DFT results

single aluminum atom on the (100) face of nickel by transition-state theory on r²SCAN+rVV10 with RPBE's prefactor (remark: this method missed its lab check on barriers; the prefactor is assumed, and may be tenfold off) -> single-path rate of place exchange between adatom and surface atom at 25 °C 3.2e-07 s⁻¹, single-path rate of place exchange between adatom and surface atom at 100 °C 0.0025 s⁻¹, single-path rate of place exchange between adatom and surface atom at 250 °C 67 s⁻¹, single-path rate of place exchange between adatom and surface atom at 400 °C 19000 s⁻¹
WCl5 on fluorinated β-phase Ga2O3(010) with terminal and bridging F densities of 2.9 and 8.7 nm⁻², coverage 0.73 per nm², reacted: split into WCl4 (on F and Ga) and Cl (on Ga), 1 W-Cl bond opened by rev-vdW-DF2//r²SCAN+rVV10 (remark: not checked against measurements; the surface is metastable, as it has a lower form; other products may be lower) -> reactive adsorption energy E_ads vs. gas-phase adsorbate (more negative = stronger binding) -2.09 eV
oxidation of the Ge–Si bond in Ge(SiH3)2(OH)-SiH3 (a cluster model of SiGe) by aqueous H2O2 in the presence of NH3, multi-step oxidation pathway, 3 extra explicit waters, 1 mol L⁻¹ pre-associated etchant by ωB97M-V/C-PCM//B3LYP-D4 (remark: this method missed its lab check; the change with temperature is unreliable; ωB97M-V's barriers for Ge and SiGe are far above those from measured etch rates) -> log10 k (Eyring, per bond, k in s⁻¹, 80 °C, 1 M preassociated etchant) 2.9
orthorhombic PtSi (#62), MnP structure with b < a < c, sheared on the (010) plane in the [100] direction, remaining stresses relaxed to zero by RPBE (remark: in r2SCAN the structure is unstable, or nearly so, even before it's strained; the structure may change to another form before the highest stress; past the peak, where the crystal may have given way) -> true shear stress at a shear strain of 40.2% 4.32 GPa
a-Ga-Zn-O (cation ratio Ga:Zn = 1:1), Zn atom (bonded to 4 O; 3.13 Å from the defect) at an O vacancy holding one H (charge +1; as H on metal; the missing O was bonded to 2 Ga and 1 Zn; nearest metals Ga at 1.6 Å, Ga at 2.0 Å, Zn at 2.5 Å, Zn at 3.1 Å and Zn at 3.3 Å) by LAK on r²SCAN geometries (remark: such values missed their lab check; a learned potential made the glass) -> zinc-67 quadrupolar coupling C_Q 23.8 MHz
aqueous [Hf(C6H4NO2)(OH)(H2O)5]²⁺, dodecahedral, singlet, ligand bound by 1 carboxyl O and 1 ring N; ligand, in any protonation state: picolinate by B3LYP-D4/C-PCM with 12 explicit outer waters -> dav(Hf–O_carboxyl) 2.145 Å, Hf–N(ligand ring) bond length (mean) 2.457 Å, mean bond length ⟨Hf–OH⟩ 2.055 Å, average Hf–OH₂ bond length 2.260 Å, hydrogen-bond number NHB (donor: solute, acceptor: outer waters) 9, number of H-bonds accepted by the solute from the outer waters 3
CrF3(01-12) at its fivefold site, reaction Cr* + 3 F* + 2 Hacac(g) → Cr vacancy + CrF(acac)2(g) + 2 HF(g) at a top Cr atom (originally bonded to 5 F), 1.27 nm² cell by r²SCAN+rVV10 (remark: this method missed its lab check on which materials etch; includes a rearrangement of the surface) -> overall reaction energy, normalised to the number of atoms removed 4.59 eV
diamond-cubic Ge (Fd-3m), Si on Ge's site next to interstitial F, at the measured lattice, charge +1, C1 symmetry by HSE -> Si–F bond length at the defect (64-site supercell, single k-point) 1.684 Å
GaN(10-10), with one NH2 on each top Ga and one H on each top N, C atom (in CO; bonded to O, and to N and Ga of the surface) of reacted CO (turned into CH2NO (with NH2 from the slab, on Ga)), coverage 1.01 per nm² by r²SCAN ΔSCF on r²SCAN+rVV10 geometries (remark: its lab check passed, but had no case like this; other products may be lower; less sure, as electrons probably drifted into a level that the hole pulls down) -> C 1s binding energy (referenced to the vacuum level of the adsorbate-free surface, calibrated to one measured line) 291.02 eV
Cl diffusion along the fcc Rh Σ3[1-10](112) STGB by r²SCAN (remark: this method missed its lab check) -> segregation energy relative to the most stable site in bulk Rh (negative = favourable) -1.13 eV
N2H4 adsorbed on fluorinated bixbyite In2O3(111) with 3.4 bridging F per nm², non-dissociative adsorption, θ = 0.56 nm⁻² by RPBE-D3//r²SCAN+rVV10 (remark: not checked against measurements) -> adsorbate binding energy Eb (more negative = stronger binding) -1.38 eV
orthorhombic MoN (#62), Fe-on-Mo substitution by r²SCAN -> Bader charge on Fe 1.12 e, Fe site moment, m(Fe) 3.08 μ_B, relaxation volume -1.6 Å³, shortest Fe-N interatomic distance 2.11 Å, shortest Fe-Mo interatomic distance 2.63 Å
GaF3(01-12) at its fivefold site, ligand transfer F* + HCOOH → HCOO* + HF, which hands HCOO to a top Ga atom (originally bonded to 5 F), 2.01 nm² cell by r²SCAN+rVV10 (remark: this method missed its lab check on barriers; a lower path may exist) -> intrinsic barrier from the adsorbed state 1.28 eV, ETS relative to the separated reactants -0.68 eV, transition-state energy relative to the adsorbed products 1.95 eV, overall activation energy with desorption included, taken as the largest climb from any state to a later one 1.48 eV
Al(111) (clean surface), ordered monolayer of the thiol C12H10S (R-SH → RS* + ½ H2, R = biphenyl-4-yl), 2-molecule cell, 4.84 molecules/nm² by rev-vdW-DF2 -> avg. no. of bonds to substrate 2 per molecule, average length of the bonds between the molecule's sulfur and surface aluminum 2.51 Å
ferroelectric Pca2_1 ZrO2(001) film sandwiched between W(110) electrodes under short-circuit conditions, 8 cation planes thick, bcc W strained to fit the film, abrupt single-domain model, polarization counted from cubic fluorite, with 1/2 H added for each outermost cation at its top interface, polarized away from the top interface by RPBE on r²SCAN+rVV10 geometries (remark: not checked against measurements) -> out-of-plane electric field Ez inside the film (negative if antiparallel to P) 2.0 MV/cm
the aqueous cleavage of the Zr-O bond of Zr(OH)F2-OZr(OH)3 (a cluster model of ZrO2) by H3PO4, 3 further explicit waters, etchant at 1 mol/L, a path on which the metal first binds the new group by PBE0-D3(BJ)/SMD//B3LYP-D4 (remark: this method missed its lab check; includes the metal's uptake of water; the metal may hold too few waters; forms with a further bridge, which can be much lower, were left out) -> ΔG of INT3 vs. separated reactants (bond intact, new ligand other than H2O on the metal, 25 °C) -120.5 kJ mol⁻¹, TS4 Gibbs energy ΔG referenced to the separate reactants at 25 °C (Zr–O bond rupture) -70.4 kJ mol⁻¹, ΔG of the product complex vs. separated reactants (25 °C) -90.3 kJ mol⁻¹
amorphous SiO2 on amorphous InGaZnO4 (model 2), In atom (bonded to 5 O at 2.05 to 2.16 Å; 3.0 Å from the defect's centre; 1.3 Å into the amorphous InGaZnO4 from the interface) at an O vacancy with added H (charge +1; 0.1 Å into the amorphous SiO2 from the interface) in a stack by r²SCAN ΔSCF on HSE06 geometries (remark: atoms' shifts narrowly missed their lab check; one small model of the interface; includes a wider rearrangement of the stack) -> core-level shift (CLS) of In 3d from its mean binding energy inside the pristine (defect-free) amorphous InGaZnO4 0.54 eV
a free-standing (101) film of 6 cation layers cut from tetragonal (P42/nmc) ZrO2, indexed on a 3.6 × 3.6 × 5.2 Å cell, bare, doped with 2 Lu for Zr and 1 O vacancy per 45 Å² cell, dopants in the middle layers by one-shot HSE06 on r²SCAN+rVV10 orbitals and geometries (remark: not checked against measurements; the doped film is only metastable; the k-mesh can miss a band edge; 4f levels left out) -> average ionization potential of the two surfaces 7.88 eV, Eea averaged over the two sides 2.33 eV, theoretical band gap Eg (counting any surface states) 5.55 eV
amorphous InGaZnO_x (In/Ga/Zn molar ratio 5/1/3), O atom (bonded to 3 In and 1 Zn; 2.44 Å from the defect) at an O vacancy (charge +2; the missing O was bonded to 2 In and 2 Zn; nearest metals In at 2.1 Å, Zn at 2.2 Å, In at 2.6 Å, Zn at 2.8 Å and In at 3.4 Å) by LAK on r²SCAN geometries (remark: such values missed their lab check; a learned potential made the glass) -> ¹⁷O quadrupole coupling C_Q (eQV_zz/h) 4.09 MHz
amorphous Ga-Zn oxide (Ga:Zn = 5:1), O atom (neighbours Ga at 1.82 Å (which has 4 O), Ga at 1.91 Å (5 O), Ga at 1.95 Å (5 O); 3.56 Å from the defect) at an O vacancy holding one H (charge -1; as H on metal; the missing O was bonded to 3 Ga; nearest metals Ga at 1.8 Å, Ga at 1.8 Å, Ga at 2.5 Å, Ga at 3.4 Å and Ga at 3.7 Å) by r²SCAN (remark: such values missed their lab check; a learned potential made the glass; metals trap two of the electrons) -> ¹⁷O quadrupole coupling C_Q (eQV_zz/h) 5.12 MHz, EFG asymmetry parameter η 0.42
HfO2 (Pca21), La on Hf's site next to interstitial H, charge -1, spin 1/2, about C1 symmetry, nucleus: Hf with 7 O at 2.02 to 2.26 Å, 4.28 Å from the atom with the most spin by PBEsol on HSE06 geometries (remark: this charge is never the stable one; the electron may be partly the host's own) -> N↑ − N↓ in the atom's Voronoi cell 0.008 electrons
elementary step Ir(CH2CHCH2)(CO)* + * → Ir(CO)* + CH2CHCH2* on Ir(100) by harmonic transition-state theory on r²SCAN+rVV10//rev-vdW-DF2 (remark: the same calculation in rev-vdW-DF2 missed its lab check on barriers) -> log10 of the forward rate constant in s⁻¹ at 200 °C 9.2, log10 of the forward rate constant in s⁻¹ at 300 °C 9.9, log10 of the forward rate constant in s⁻¹ at 400 °C 10.4, lg(k_rev/s⁻¹) at 300 °C, site-normalised, unit coverages 9.9
reaction of VCl4 with H2O2 to form V(OOH)Cl3 and HCl in the gas phase by transition-state theory with Eckart tunneling on ωB97M-V//ωB97X-D3(BJ) (remark: this method missed its lab check on rates) -> high-pressure-limit log₁₀(reaction efficiency per collision) at 100 °C -8.3, high-pressure-limit log₁₀(reaction efficiency per collision) at 200 °C -7.6, high-pressure-limit log₁₀(reaction efficiency per collision) at 300 °C -7.1, high-pressure-limit log₁₀(reaction efficiency per collision) at 400 °C -6.7
the gas-phase protolysis Si(OCH3)3(OH) + H2O → Si(OCH3)2(OH)2 + CH3OH by PW6B95-D3(BJ)//ωB97X-D3(BJ) (remark: the same calculation in ωB97M-V missed its lab check on activation energies) -> activation enthalpy at 298 K relative to the separated reactants on the singlet surface 79.4 kJ mol⁻¹